Computed values

compound	space group	case	theory	remark	result
Ta(110) (clean surface)	-	Hf atom (bonded to 4 Cl, and to 2 Ta of the surface) of intact adsorbed HfCl4, adsorbed at an areal density of 0.81/nm²	r2SCAN ΔSCF on r2SCAN+rVV10 geometries	its lab check passed, but had no case like this; partly dissociated, with a bond stretched by over 18%; its calibration, in a metal, may not carry over; less sure for a transition metal in a compound	Hf 4f7/2 binding energy (referenced to the Fermi level, calibrated to one measured line) 15.07 eV
2H-tungsten diselenide	P6$_{3}$/mmc	tungsten-site vacancy, spin-polarized, total moment 2 μB at charge state 0 and 3 μB at charge state -1, not the lowest-energy structure but a metastable one at charge state 0	HISS	the spin is unsure; such values missed their lab check	vertical emission energy for radiative electron capture at charge state 0 1.08 eV; vertical optical ionization energy, electron to the conduction band, initial charge state -1 1.25 eV; vertical transition energy for radiative hole capture, initial charge state -1 0.29 eV; vertical excitation energy from the VBM to the defect level, initial charge state 0 0.46 eV
fluorinated wurtzite ZnO(10-10), with 11.9 F per nm²	-	band of the antisymmetric Zn-F stretch of F bonded to three Zn (mixed with the skeletal bend at Zn bonded to four F and O; skeletal bend at Zn bonded to two F and two O; 10 modes per cell), 1.3 nm² cell	GGA-PBEsol	-	d$_{avg}$ of the bonds involved in the stretching mode 2.019 angstrom
Ru	P63/mmc	randomly placed Ti atoms on Ru sites, 12.0 per 100 lattice sites	GGA-PBEsol	-	smallest nearest-neighbour separation between titanium atoms 2.71 angstrom; closest Ti···Ru contact 2.54 angstrom; smallest nearest-neighbour separation between ruthenium atoms 2.56 angstrom
monoclinic HfO2	P21/c	Sr on Hf's site next to interstitial H, charge 0, spin 1/2, about C1 symmetry, nucleus: Hf with 7 O at 2.04 to 2.23 Å, 3.06 Å from the atom with the most spin	DD-PBE0 on HSE06 geometries	this charge is never the stable one	N↑ − N↓ in the atom's Voronoi cell -0.004 electrons
SiH$_{2}$Cl$_{2}$ at Ni-terminated Ni$_{2}$Si(100) (δ phase, b < a < c axis convention) precovered by 5.7 Cl per nm²	-	slab area 1.05 × 10⁻¹⁴ cm² per cell	optB88-vdW//rev-vdW-DF2	the same calculation in rev-vdW-DF2 missed its lab check on clean surfaces; the layer rearranges into a higher form than its reference, and a lower one may exist; it may split as it lands	adsorption energy relative to that on the clean surface (positive = destabilized) 0.52 eV
Mo at the coincidence interface of Ir(111) with Al-terminated α-Al2O3(0001)	-	one solute atom per 0.77 nm², matched at 3:1 surface cells, rotated by 30°, Al2O3 strained by -1.1% and -1.1%	RPBE	not checked against measurements; an idealized interface, with no sites tried inside the Al2O3; the cell's two interfaces act on each other across the thin layer	E$_{seg}$,min (from a bulk Ir substitutional site, negative if bound) -0.33 eV
ordered Hf$_{0.5}$Zr$_{0.5}$O$_{2}$	Pc	defect pair of fluorine replacing oxygen and fluorine replacing oxygen, polar orthorhombic phase, Hf and Zr in alternate (001) planes, charge +1, spin 1/2, on the O site with 1 Hf and 2 Zr at a mean 2.11 Å and the O site with 2 Hf and 1 Zr at a mean 2.11 Å, about C1 symmetry, nucleus: Zr with 7 O at 2.06 to 2.26 Å, 3.42 Å from the atom with the most spin	r2SCAN on HSE06 geometries	hardly checked against measurements for such a metal; this charge is never the stable one; the orbital term is left out, and may be large; the isotropic part lacks core polarization; in a test radical the isotropic part was over 25% off the all-electron value	axial hyperfine parameter b of ⁹¹Zr (defined by A∥ = a + 2b) 1.32 MHz
sublimation 1/2 In2(hmds)4Cl2(s) → InC12ClH36N2Si4(g)	-	crystal of discrete molecules packed in P-1, 2 f.u. in the primitive cell	r2SCAN+rVV10//rev-vdW-DF2	the same calculation in rev-vdW-DF2 missed its lab check on differences between like compounds	static sublimation energy without vibrational contributions 144.0 kJ/mol; enthalpy of sublimation at 298 K, estimated as the static sublimation energy minus 2RT 139.0 kJ/mol
Ti substituting for Si at the coincidence interface of tetragonal MoSi2(110) with Ti-terminated TiN(111)	-	one solute atom per 0.71 nm², matched at 4:9 surface cells, rotated by 0.1°, TiN strained by 0.9% and 0.6%	RPBE	the same calculation in r2SCAN missed its lab check; an idealized interface, with no sites tried inside the TiN; the conductor would break within itself first	change in Griffith work of interfacial separation per solute atom (Rice-Wang, negative if embrittling), solute on the TiN fracture surface 1.47 eV
the aqueous equilibrium [Sc(C3H3O4)(H2O)5]²⁺ ⇌ [Sc(C3H2O4)(H2O)4]⁺ + H2O + H⁺	-	ligand, in any protonation state: malonate	DLPNO-CCSD(T)/CBS//B3LYP-D4 plus ωB97M-V/SMD solvation with no outer waters and a literature proton hydration energy	the same calculation in ωB97M-V/SMD missed its lab check; the method's mean absolute error on like measurements is 4.4 log units	acid ionization constant (pK_a) at 25 °C -3.0
Si(100)-(2×1), with one OH and one H on each dimer, and every OH on the same side of the row	-	F atom (bonded to Ta; F-Ta 1.85 Å) of intact adsorbed TaF5, coverage 0.85 per nm²	r2SCAN ΔSCF on r2SCAN+rVV10 geometries	not checked against measurements; the surface is metastable, as it has a lower form; less sure, as electrons probably drifted into a level that the hole pulls down	F 1s core-level shift vs. the mean of the 5 F atoms bonded to Ta in gas-phase TaF$_{5}$ -2.27 eV; final-state (screening) contribution to the F 1s binding-energy shift relative to F bonded to Ta in gaseous TaF$_{5}$, averaged over 5 such atoms -1.45 eV
amorphous Nb2O5	-	one Kr atom	r2SCAN+rVV10	not checked against measurements; a learned potential made the glass	energy of solution at the energetically preferred site (w.r.t. the free gas, negative means bound, median of 5 model cells) 0.30 eV; ZPE-corrected solution energy at the most stable site (relative to the free gas, negative if bound, median of 5 cells) 0.32 eV
non-crystalline InGaZnO$_{4}$	-	reaction Ga-O + H2O → Ga-OH + H-O of one molecule with one Ga-O bond, attack at Ga with 4 O nearest neighbors, breaking a typical 1.84 Å bond to O, which has 2 Ga and 1 Zn neighbors and bond angles of 115° and 122° with that bond	r2SCAN on r2SCAN+rVV10 geometries	not checked against measurements; a learned potential made the glass; other bonds change too; the search is unsure in glasses with a metal	initial-state energy (molecule next to the bond) referenced to the free gas and the bare glass 0.65 eV
C (carbon)	Fd-3m	substitutional cerium atom, charge state +2	HSE06 (partly with r2SCAN force constants) + T-matrix	not checked against measurements; from a small supercell, whose images affect the defect strongly	lowest resonance frequency in phonon scattering from the phase shifts, including broad resonances 5.2 THz
InAl7N8	Cm	Sr on In's site, an ordered alloy, with the pure elements as reservoirs	HSE	not checked against measurements	formation energy (E$_{F}$ = E$_{g}$/2) 1.93 eV; defect charge state q (E$_{F}$ at midgap) -1 e; formation energy in the +1 charge state with the Fermi level at the valence band maximum 1.98 eV; formation energy in the 0 charge state with the Fermi level at the valence band maximum 2.72 eV; formation energy in the -1 charge state with the Fermi level at the valence band maximum 4.20 eV
Co (cobalt)	P6$_{3}$/mmc	freestanding 1.19-nm-thick (0001)-oriented thin film, slab of 6 atomic layers, ordered N adlayer (9.6 atoms/nm²) on the top surface, 300 K, transport along [1-100]	r2SCAN on rescaled PBEsol geometries	not checked against measurements	ballistic electrical conductance per unit width with a rigid -0.2 eV shift of the Fermi level 13.1 G₀/nm; ballistic electrical conductance per unit width with a rigid -0.1 eV shift of the Fermi level 13.6 G₀/nm; ballistic electrical conductance per unit width with a rigid +0.1 eV shift of the Fermi level 14.2 G₀/nm; ballistic electrical conductance per unit width with a rigid +0.2 eV shift of the Fermi level 15.1 G₀/nm
reaction Rh(acac)(CO)2* + O* → Rh(CH3C(O)CHC(CH2)O)(CO)2* + OH* on Rh(100)	-	acac: acetylacetonate	rev-vdW-DF2	this method missed its lab check	barrier height from the separately adsorbed reactants 0.92 eV
reactant complex of the gas-phase abstraction Ru(EtCp)(dmpd) + F → Ru(CH3C(CH2)CHC(CH2)CH2)(EtCp) + HF	-	doublet; dmpd: 2,4-dimethylpentadienyl	ωB97M-V//ωB97X-D3(BJ)	not checked against measurements	enthalpy relative to the separated reactants at 298 K -234.3 kJ/mol
single Pt adatom at a close-packed step of Ag(100)	-	-	transition-state theory on r2SCAN+rVV10	this method missed its lab check on barriers; the adatom is metastable, as it's lower once it enters or rearranges the surface; the prefactor is assumed, and may be tenfold off	push-out rate per path for descending the step at 25 °C 3e+06 s⁻¹; push-out rate per path for descending the step at 100 °C 4.6e+07 s⁻¹; push-out rate per path for descending the step at 250 °C 1e+09 s⁻¹; push-out rate per path for descending the step at 400 °C 5.8e+09 s⁻¹
non-crystalline In–Ga–Zn oxide with [In]:[Ga]:[Zn] = 4:1:1	-	O atom (of a hydroxyl; neighbours In at 2.21 Å (which has 6 O), In at 2.25 Å (6 O), In at 2.30 Å (6 O); H at 1.018 Å; 1.02 Å from the defect) at interstitial H (charge +1; as a hydroxyl; nearest metals In at 2.5 Å, In at 2.6 Å, In at 2.6 Å, In at 2.7 Å and Ga at 2.8 Å)	LAK with a full core hole on r2SCAN geometries	such values missed their lab check; a learned potential made the glass	change in oxygen K-edge X-ray absorption onset energy from that of the same atom without the defect 1.84 eV; defect-induced shift of the same atom's O K-edge absorption centroid 1.04 eV
gaseous SiI(OMe)2	-	name: iododimethoxosilicon	binary-encounter-Bethe (BEB) theory on G0W0 levels//ωB97X-D3(BJ)	not checked against measurements	total ionisation cross section σ$_{ion}$ for 10 eV electrons 0.263 Å²; total ionisation cross section σ$_{ion}$ for 12 eV electrons 1.38 Å²; total ionisation cross section σ$_{ion}$ for 15 eV electrons 3.63 Å²; total ionisation cross section σ$_{ion}$ for 20 eV electrons 7.51 Å²; total ionisation cross section σ$_{ion}$ for 30 eV electrons 13.0 Å²; total ionisation cross section σ$_{ion}$ for 50 eV electrons 17.1 Å²
non-crystalline In–Ga–Zn oxide with [In]:[Ga]:[Zn] = 5:1:6	-	O atom (neighbours In at 2.06 Å (which has 6 O), In at 2.08 Å (5 O), In at 2.14 Å (6 O); 3.62 Å from the defect) at an O vacancy (charge 0; the missing O was bonded to 4 Zn; nearest metals Zn at 1.5 Å, Zn at 1.6 Å, Zn at 1.7 Å, Zn at 2.9 Å and Zn at 3.2 Å), 1 eV broadening, energies calibrated against the measured ZnO peak	r2SCAN with a full core hole	not checked against measurements; a learned potential made the glass	O K-edge absorption intensity at the top of peak 1 of 2 (as a cross section) 1.08 Mb; O K-edge XAS intensity at the top of peak 2 of 2 (as a cross section) 0.74 Mb
reaction [Y(C$_{6}$H$_{4}$O$_{2}$)(H$_{2}$O)$_{7}$]⁺ + C$_{6}$H$_{4}$O$_{2}$²⁻ ⇌ [Y(C$_{6}$H$_{4}$O$_{2}$)$_{2}$(H$_{2}$O)$_{4}$]⁻ + 3 H$_{2}$O in aqueous solution	-	ligand, in any protonation state: catecholate	LC-ωPBE-D3(BJ)/SMD//B3LYP-D4 with no outer waters	the same calculation in ωB97M-V/SMD missed its lab check; the method's mean absolute error on like measurements is 10.4 log units	decadic logarithm of the complexation constant at 25 °C 23.3